According to PBE, orthorhombic BaAg<sub>2</sub>ZrTe<sub>4</sub> [#35] (+0.5% uniaxial strain along [010]) has a unit cell dimension a of 8.795 Å, a unit-cell parameter b of 10.66 Å, a length of lattice vector c of 6.086 Å, a density of 5.557 g cm⁻³, an average nearest-neighbor distance of 2.844 Å and a shortest Ba–neighbor distance in the first coordination shell of 3.320 Å.

At the PBEsol level, Sc2O3 [R-3c] shows a unit cell dimension a of 5.312 Å, a length of lattice vector c of 14.13 Å, a density of 3.980 g cm⁻³, an average nearest-neighbor distance of 2.056 Å, a shortest Sc–neighbor distance in the first coordination shell of 2.056 Å and a d<sub>max</sub> from Sc to its first coordination shell of 2.183 Å. Experimentally, Sc2O3 (Ia-3) has a density of 3.864 g/cm³ (powder, given as specific gravity).

According to PBEsol, rhombohedral ordered Ga<sub>0.625</sub>Al<sub>0.375</sub>P<sub>0.5</sub>As<sub>0.5</sub> [#160] (+2% biaxial strain in the (10-10) plane) has a unit cell dimension a of 3.916 Å, a length of lattice vector c of 78.58 Å, a density of 4.010 g cm⁻³, an average nearest-neighbor distance of 2.411 Å, a shortest As–neighbor distance in the first coordination shell of 2.431 Å and a d<sub>max</sub> from As to its first coordination shell of 2.494 Å.

At the PBE level, PtPdNi2 [R3m] shows a unit cell dimension a of 2.696 Å, a length of lattice vector c of 25.66 Å, a density of 12.91 g cm⁻³ and an average nearest-neighbor distance of 2.541 Å.

At the PBE+D3(BJ) level, Ga4TeSe3 [P3m1] (+1.6% biaxial strain in the (0001) plane) shows a unit cell dimension a of 3.919 Å, a length of lattice vector c of 15.82 Å, a density of 5.080 g cm⁻³, an average nearest-neighbor distance of 2.497 Å, a shortest Ga–neighbor distance in the first coordination shell of 2.440 Å and a d<sub>max</sub> from Ga to its first coordination shell of 2.633 Å.

According to PBEsol, rhombohedral PbB<sub>2</sub>GeO<sub>6</sub> [#148] (-3% biaxial strain in the (0001) plane) has a unit cell dimension a of 4.662 Å, a length of lattice vector c of 17.23 Å, a density of 6.105 g cm⁻³, an average nearest-neighbor distance of 1.539 Å, a shortest B–neighbor distance in the first coordination shell of 1.373 Å and a d<sub>max</sub> from B to its first coordination shell of 1.373 Å.

According to PBE, rhombohedral ordered Sc<sub>0.5</sub>Ga<sub>0.5</sub>N [#166] (+0.75% uniaxial strain along [0001]) has a unit cell dimension a of 3.138 Å, a length of lattice vector c of 15.06 Å, a density of 5.534 g cm⁻³, an average nearest-neighbor distance of 2.192 Å, a shortest N–neighbor distance in the first coordination shell of 2.179 Å and a d<sub>max</sub> from N to its first coordination shell of 2.230 Å.

At the PBE+D3(BJ) level, trigonal Mo<sub>3</sub>SnS<sub>5</sub>Se<sub>3</sub> [#156] (-2% uniaxial strain along [11-20]) shows a unit cell dimension a of 3.305 Å, a length of lattice vector c of 24.45 Å, a density of 5.848 g cm⁻³, an average nearest-neighbor distance of 2.480 Å, a shortest Se–neighbor distance in the first coordination shell of 2.523 Å and a d<sub>max</sub> from Se to its first coordination shell of 2.549 Å.

At the PBE level, orthorhombic HfTaNb<sub>2</sub>Si<sub>4</sub> [#47] shows a unit cell dimension a of 3.622 Å, a unit-cell parameter b of 4.717 Å, a length of lattice vector c of 7.614 Å, a density of 8.393 g cm⁻³, an average nearest-neighbor distance of 2.618 Å and a shortest Si–neighbor distance in the first coordination shell of 2.599 Å.

According to PBE, α-NiS (started as P-3m1) has a unit cell dimension a of 3.451 Å, a length of lattice vector c of 5.190 Å, a density of 5.631 g cm⁻³, an average nearest-neighbor distance of 2.378 Å and a closest interatomic contact involving nickel of 2.378 Å. When it is measured, a = 3.439, c = 5.348 Å (NiAs type) and the density is 5.5 g/cm³ (NiAs type).

At the PBEsol level, Ta<sub>7</sub>Co<sub>6</sub> μ phase shows a unit cell dimension a of 4.903 Å, a length of lattice vector c of 25.94 Å, a density of 14.95 g cm⁻³, an average nearest-neighbor distance of 2.527 Å, a shortest Ta–neighbor distance in the first coordination shell of 2.498 Å and a d<sub>max</sub> from Ta to its first coordination shell of 3.120 Å.

According to PBEsol, tetragonal Ba<sub>2</sub>BiNbO<sub>6</sub> [#123] has a unit cell dimension a of 4.276 Å, a length of lattice vector c of 8.536 Å, a density of 7.155 g cm⁻³ and an average nearest-neighbor distance of 2.244 Å.